{"compound": "C6H14O2S2", "space_group": "P-1, No. 2", "method": "r²SCAN+rVV10", "field gradient Vzz (O) [×10²¹ V/m²]": 16.1, "field gradient's asymmetry (O)": 0.30, "quadrupole coupling size (O) [MHz]": 9.98, "highest NQR line (O) [MHz]": 2.94, "field gradient Vzz (S) [×10²¹ V/m²]": -18.5, "field gradient's asymmetry (S)": 0.35}
{"compound": "CaGa2GeO6", "space_group": "C2/c, No. 15", "method": "r²SCAN", "field gradient Vzz (Ca) [×10²¹ V/m²]": 4.00, "field gradient's asymmetry (Ca)": 0.77, "quadrupole coupling size (Ca) [MHz]": 3.94, "highest NQR line (Ca) [MHz]": 0.791, "field gradient Vzz (Ga) [×10²¹ V/m²]": -2.45, "field gradient's asymmetry (Ga)": 0.32}
{"compound": "Pd5Se", "space_group": "Cmmm, No. 65", "method": "r²SCAN", "field gradient Vzz (Se) [×10²¹ V/m²]": 5.03, "field gradient's asymmetry (Se)": 0.27}
{"compound": "Ir7Zn", "space_group": "Fm-3m, No. 225", "method": "r²SCAN", "field gradient Vzz (Zn) [×10²¹ V/m²]": 0.00}
{"compound": "CsKNaSb", "space_group": "P-3m1", "method": "r²SCAN+rVV10", "field gradient Vzz (Cs) [×10²¹ V/m²]": -2.33, "field gradient's asymmetry (Cs)": 0.00, "quadrupole coupling size (Cs) [MHz]": 0.193, "highest NQR line (Cs) [MHz]": 0.041, "field gradient Vzz (K) [×10²¹ V/m²]": -0.63, "field gradient's asymmetry (K)": 0.00}
{"compound": "RhPTe", "space_group": "P213, No. 198", "method": "r²SCAN", "field gradient Vzz (Rh) [×10²¹ V/m²]": -4.23, "field gradient's asymmetry (Rh)": 0.00, "field gradient Vzz (P) [×10²¹ V/m²]": 7.37, "field gradient's asymmetry (P)": 0.00, "field gradient Vzz (Te) [×10²¹ V/m²]": 22.8, "field gradient's asymmetry (Te)": 0.00}
{"compound": "RbNaCuF6", "space_group": "Ima2, No. 46", "method": "r²SCAN", "field gradient Vzz (Rb) [×10²¹ V/m²]": -3.26, "field gradient's asymmetry (Rb)": 0.83, "quadrupole coupling size (Rb) [MHz]": 10.5, "highest NQR line (Rb) [MHz]": 5.85, "field gradient Vzz (Na) [×10²¹ V/m²]": -2.11, "field gradient's asymmetry (Na)": 0.37}
{"compound": "BaIr12B6", "space_group": "R-3m, No. 166", "method": "r²SCAN", "field gradient Vzz (Ba) [×10²¹ V/m²]": -5.40, "field gradient's asymmetry (Ba)": 0.00, "quadrupole coupling size (Ba) [MHz]": 30.8, "highest NQR line (Ba) [MHz]": 15.4, "field gradient Vzz (B) [×10²¹ V/m²]": -0.50, "field gradient's asymmetry (B)": 0.86}
{"compound": "C14H12N2O", "space_group": "P-1", "method": "r²SCAN+rVV10", "field gradient Vzz (O) [×10²¹ V/m²]": -12.6, "field gradient's asymmetry (O)": 0.79, "quadrupole coupling size (O) [MHz]": 7.79, "highest NQR line (O) [MHz]": 2.13}
{"compound": "La4Rh2Ga", "space_group": "Cc, No. 9", "method": "r²SCAN", "field gradient Vzz (Ga) [×10²¹ V/m²]": 4.96, "field gradient's asymmetry (Ga)": 0.66, "quadrupole coupling size (Ga) [MHz]": 20.5, "highest NQR line (Ga) [MHz]": 11.0}
{"compound": "BaFe4O7", "space_group": "P63/m, No. 176", "method": "r²SCAN+U", "field gradient Vzz (Ba) [×10²¹ V/m²]": -15.7, "field gradient's asymmetry (Ba)": 0.00, "quadrupole coupling size (Ba) [MHz]": 89.5, "highest NQR line (Ba) [MHz]": 44.8}
{"compound": "Cs2AuHCl6", "space_group": "I4/mmm", "method": "r²SCAN+rVV10", "field gradient Vzz (Cs) [×10²¹ V/m²]": 0.61, "field gradient's asymmetry (Cs)": 0.00, "quadrupole coupling size (Cs) [MHz]": 0.051, "highest NQR line (Cs) [MHz]": 0.011, "field gradient Vzz (H) [×10²¹ V/m²]": 0.45, "field gradient's asymmetry (H)": 0.00}
{"compound": "Sr2AmVO6", "space_group": "Fm-3m, No. 225", "method": "r²SCAN", "field gradient Vzz (Sr) [×10²¹ V/m²]": -0.52, "field gradient's asymmetry (Sr)": 0.00, "quadrupole coupling size (Sr) [MHz]": 3.85, "highest NQR line (Sr) [MHz]": 0.642, "field gradient Vzz (V) [×10²¹ V/m²]": 2.17, "field gradient's asymmetry (V)": 0.00}
{"compound": "UGeTe4", "space_group": "Cmc21, No. 36", "method": "r²SCAN+rVV10", "field gradient Vzz (Ge) [×10²¹ V/m²]": -7.86, "field gradient's asymmetry (Ge)": 0.20, "quadrupole coupling size (Ge) [MHz]": 37.3, "highest NQR line (Ge) [MHz]": 6.19}
{"compound": "YCoRh2C", "space_group": "P4/mmm, No. 123", "method": "r²SCAN", "field gradient Vzz (Y) [×10²¹ V/m²]": -1.70, "field gradient's asymmetry (Y)": 0.00, "field gradient Vzz (Co) [×10²¹ V/m²]": 3.67, "field gradient's asymmetry (Co)": 0.00, "quadrupole coupling size (Co) [MHz]": 37.3, "highest NQR line (Co) [MHz]": 7.98}
{"compound": "KAg3Mn(CN)6", "space_group": "P312", "method": "r²SCAN", "field gradient Vzz (Mn) [×10²¹ V/m²]": -0.38, "field gradient's asymmetry (Mn)": 0.00, "quadrupole coupling size (Mn) [MHz]": 3.07, "highest NQR line (Mn) [MHz]": 0.921, "field gradient Vzz (C) [×10²¹ V/m²]": -6.19, "field gradient's asymmetry (C)": 0.04}
{"compound": "FeRh4Zn2Ge", "space_group": "P4/mmm", "method": "r²SCAN", "field gradient Vzz (Fe) [×10²¹ V/m²]": 1.04, "field gradient's asymmetry (Fe)": 0.00, "field gradient Vzz (Rh) [×10²¹ V/m²]": 1.45, "field gradient's asymmetry (Rh)": 0.03, "field gradient Vzz (Ge) [×10²¹ V/m²]": 0.26, "field gradient's asymmetry (Ge)": 0.00}
{"compound": "ZrFeAs2", "space_group": "P4/nmm, No. 129", "method": "r²SCAN", "field gradient Vzz (Zr) [×10²¹ V/m²]": -1.68, "field gradient's asymmetry (Zr)": 0.00, "quadrupole coupling size (Zr) [MHz]": 7.16, "highest NQR line (Zr) [MHz]": 2.15, "field gradient Vzz (Fe) [×10²¹ V/m²]": 1.61, "field gradient's asymmetry (Fe)": 0.00}
{"compound": "Ba2SrCaSb2O", "space_group": "Immm, No. 71", "method": "r²SCAN+rVV10", "field gradient Vzz (Sb) [×10²¹ V/m²]": -4.16, "field gradient's asymmetry (Sb)": 0.55, "quadrupole coupling size (Sb) [MHz]": 54.6, "highest NQR line (Sb) [MHz]": 15.6, "field gradient Vzz (O) [×10²¹ V/m²]": -2.50, "field gradient's asymmetry (O)": 0.23}
{"compound": "langasite-type La3Zn3SbSi2O14", "method": "r²SCAN", "field gradient Vzz (Si) [×10²¹ V/m²]": -1.75, "field gradient's asymmetry (Si)": 0.00}
{"compound": "PbMn(SO4)2", "space_group": "P43212, No. 96", "method": "r²SCAN+U", "field gradient Vzz (S) [×10²¹ V/m²]": 0.69, "field gradient's asymmetry (S)": 0.66, "quadrupole coupling size (S) [MHz]": 1.15, "highest NQR line (S) [MHz]": 0.617}
{"compound": "Sr4Au2Zn", "space_group": "R-3m, No. 166", "method": "r²SCAN", "field gradient Vzz (Zn) [×10²¹ V/m²]": -5.11, "field gradient's asymmetry (Zn)": 0.00, "quadrupole coupling size (Zn) [MHz]": 15.1, "highest NQR line (Zn) [MHz]": 4.52}
{"compound": "Ba2PdPt3Sb4", "space_group": "P-4m2, No. 115", "method": "r²SCAN", "field gradient Vzz (Ba) [×10²¹ V/m²]": 1.40, "field gradient's asymmetry (Ba)": 0.81, "quadrupole coupling size (Ba) [MHz]": 8.01, "highest NQR line (Ba) [MHz]": 4.42}
{"compound": "BaTa12S16", "space_group": "Cm, No. 8", "method": "r²SCAN", "field gradient Vzz (Ba) [×10²¹ V/m²]": 12.8, "field gradient's asymmetry (Ba)": 0.01, "quadrupole coupling size (Ba) [MHz]": 73.1, "highest NQR line (Ba) [MHz]": 36.5}